Simulation summary

Mg2ZnO3 (Immm) by hybrid DFT (HSE06) -> D<sub>calc</sub> 4.248 g/cm³, mean NN distance 1.921 Å, unit-cell parameter a 2.925 Å, cell length b 3.529 Å, lattice constant c 12.27 Å, average nearest-neighbor distance at the 7-coordinate Mg site 2.311 Å